compound	case	theory	remark	shortest H–La distance between the molecule and the surface (H in the molecule, La in the surface) [Å]	net Bader charge of the adsorbed molecule [e]
OH-terminated hexagonal La$_2$O$_3$(0001) at a coverage of 10.0 OH nm⁻²	tricarbonyl(2,3-dimethylbutadiene)ruthenium adsorbed, 1.20 nm² cell	r²SCAN+rVV10	the slab has a lower form; the surface has many forms, and lower ones may exist	2.98	-0.03